When MoCl5 adsorbed on a full inhibitor layer of pivalic acid (bound by tBuCOOH + OH* → C5H9O2* + H2O; 3.6 per nm²), less one molecule per cell, on amorphous Al2O3 with 7.2 OH per nm² (1.11 nm² cell) is calculated with r2SCAN+rVV10 (remark: one patch of a glass that a learned potential made; the slab has a lower form), the shortest chlorine–hydrogen distance, from the molecule to the surface is 2.44 Å, the height of the precursor Mo atom above the topmost heavy atom of the undisturbed layer is 0.5 Å and the q_Bader of the adsorbed molecule is -0.02 e.